{"compound": "Mg7BeC16", "space_group": "Cm, No. 8", "system": "closely spaced dopants", "method": "SCAN", "remark": "doubtful: it includes the strain energy of another functional's geometry", "pair association energy (negative favors association) [eV]": -0.513}
{"compound": "In5GaAl3As9", "space_group": "P1", "system": "middle pair", "method": "PET-OMAD-S (machine-learned potential)", "pair association energy (negative favors association) [eV]": 0.077}
{"compound": "Ir8Al7Co", "space_group": "Fd-3m", "system": "far pair", "method": "r²SCAN", "remark": "doubtful", "pair association energy (negative favors association) [eV]": 0.380}
{"compound": "Ti8Ta2Al4C5Cl", "space_group": "Pm", "system": "close pair", "method": "HSE", "remark": "doubtful: it includes the strain energy of another functional's geometry", "pair association energy (negative favors association) [eV]": 0.132}
{"compound": "In4Al4S7I", "space_group": "P1, No. 1", "system": "closely spaced dopants", "method": "GGA-PBEsol", "remark": "doubtful", "pair association energy (negative favors association) [eV]": 0.404}
{"compound": "Ta2Sn4Pt2PSe15", "space_group": "Cm, No. 8", "system": "closely spaced dopants", "method": "r2SCAN+rVV10", "remark": "doubtful: the reference from which the result counts may be unsound", "pair association energy (negative favors association) [eV]": -0.176}
{"compound": "AlSi6CGe6", "space_group": "P1, No. 1", "system": "far configuration", "method": "r²SCAN", "remark": "doubtful", "pair association energy (negative favors association) [eV]": -0.089}
{"compound": "Ag10FeCu5", "space_group": "P4mm", "system": "middle pair", "method": "GGA-PBEsol", "remark": "doubtful", "pair association energy (negative favors association) [eV]": -0.041}
{"compound": "Hf2Zr5TaON7", "space_group": "P1, No. 1", "system": "middle impurity pair", "method": "PET-OMat-S (machine-learned potential)", "pair association energy (negative favors association) [eV]": 0.059}
{"compound": "Pd7AuIn4", "space_group": "Cm", "system": "middle pair", "method": "MACE-MPA-0 (machine-learned potential)", "pair association energy (negative favors association) [eV]": 0.103}
{"compound": "As14Au2Te19", "space_group": "P1, No. 1", "system": "far configuration", "method": "HSE", "remark": "doubtful: it includes the strain energy of another functional's geometry", "pair association energy (negative favors association) [eV]": -0.845}
{"compound": "In6GaSnP6", "space_group": "R3, No. 146", "system": "far configuration", "method": "BEEF-vdW", "remark": "doubtful: it includes the strain energy of another functional's geometry", "pair association energy (negative favors association) [eV]": -0.373}
{"compound": "Ba2Pd4SbS7", "space_group": "Cm, No. 8", "system": "closely spaced dopants", "method": "MACE-MPA-0 (machine-learned potential)", "pair association energy (negative favors association) [eV]": -0.674}
{"compound": "La6In2Au10Ag3Ga9", "space_group": "P2", "system": "far pair", "method": "PET-MAD-S 1.6 (machine-learned potential)", "remark": "doubtful", "pair association energy (negative favors association) [eV]": 0.100}
{"compound": "Cu2Ru10Ir15Co9", "space_group": "P31m", "system": "middle pair", "method": "CHGNet 0.3.0 (machine-learned potential)", "pair association energy (negative favors association) [eV]": 0.038}
{"compound": "Ta4Cr7Mo", "space_group": "C2221", "system": "middle pair", "method": "MS2", "remark": "doubtful: it includes the strain energy of another functional's geometry", "pair association energy (negative favors association) [eV]": -0.054}